First-principles data

We ran rev-vdW-DF2 on SiH3CH3* ⟶ SiH2CH3* + H* on a 15.8 nm⁻² Si-precovered, Si-terminated PtSi(011) surface (b < a < c) (A = 1.58 nm²) (remark: the surface itself rearranges; the search may have missed a lower arrangement of the layer) and found that its TS Si···H distance (bond cleavage) is 1.88 Å, its transition-state imaginary-mode wavenumber with immobile slab atoms, sign dropped is 208 cm^-1, its transition-state net Bader charge of the adsorbate is -0.21 e and its ΔZPE‡ (forward) is -0.06 eV.